Computed values

When the reaction O-H* + MoO2Cl2 → O-MoO2Cl* + HCl (first ligand exchange) on hydroxylated wurtzite ZnO(10-10), with 3.0 terminal OH, 3.0 bridging OH and 3.0 H2O per nm² (1.34 nm² supercell) is calculated with RPBE//r2SCAN+rVV10 (remark: not checked against measurements; other bonds change too), the E(separated products) − E(separated reactants) is 0.21 eV, the ΔE (separated reactants → adsorbed products, before desorption) is 0.48 eV and the ΔE for desorption of the volatile product is -0.27 eV.
We ran rev-vdW-DF2//r2SCAN+rVV10 on the reaction O-H* + ZrCl4 → O-ZrCl3* + HCl (first ligand exchange) on hydroxylated α-Al2O3(0001) slab carrying 5.1 terminal OH and 5.1 bridging OH groups per square nanometre (1.37 nm² supercell) (remark: not checked against measurements; includes a rearrangement of the surface; other bonds change too) and found that its E(pre-reaction complex) − E(surface) − E(gas-phase reactant) is -1.67 eV.
When an ordered monolayer of the thiol C10H5F17S (R-SH → RS* + H*, R = 1H,1H,2H,2H-perfluorodecyl, H* on a surface anion) on clean rutile TiO2(110) (Γ = 2.09 molecules nm⁻², 2/cell) is calculated with rev-vdW-DF2 (remark: this kind of calculation missed its lab check; sensitive to the slab's thickness), the film thickness from the topmost atom of the uncoated substrate to the topmost atom of the monolayer, ignoring hydrogen is 8.9 Å.
When Ga_{Ge} in rutile germania (charge 0, spin 1/2, about Cs symmetry, nucleus: Ge with 6 O at 1.83 to 2.00 Å, 2.0 Å from the atom with the most spin) is calculated with r2SCAN on HSE06 geometries (remark: the sign means little, as η is near 1), the e²qQ/h of ⁷³Ge is 14.5 MHz.
When copper diffusing by the vacancy mechanism in dinickel silicide (Pnma, orthorhombic) (Ni sublattice, paired with V_Ni, lattice parameters b < a < c) is calculated with DFT-r2SCAN (remark: not checked against measurements), the Eb(solute–vacancy), with Eb > 0 for attraction is 0.08 eV.
We ran LC-ωPBE-D3(BJ)/SMD//B3LYP-D4 with no outer waters on the aqueous conversion of [Rh(C3H2O4)(H2O)4]⁺ (octahedral, singlet, ligand bound by 2 carboxyl O) to [Rh(C3H3O4)(OH)(H2O)4]⁺ (octahedral, singlet, ligand bound by 1 carboxyl O, protonated at carboxyl O) (balanced by liquid water; ligand, in any protonation state: malonate) (remark: not checked against measurements) and found that its standard Gibbs energy change at 25 °C is 29.5 kJ mol⁻¹.
When gaseous TeO (name: tellurium monoxide) is calculated with G0W0@ωB97X-D3(BJ)//ωB97X-D3(BJ) (remark: not checked against measurements), the vertical ionization energy from occupied level 7 (counted from the HOMO, degenerate levels as one) is 28.0 eV and the vertical ionization energy from occupied level 8 (counted from the HOMO, degenerate levels as one) is 29.6 eV.
When the gas-phase dissociative ionization e⁻ + Se(NH2)(OtBu) → Se(OtBu) + NH2⁺ + 2 e⁻ is calculated with B2GP-PLYP-D3(BJ)//ωB97X-D3(BJ) (remark: not checked against measurements), the Eth (thermochemical, 0 K) is 13.56 eV.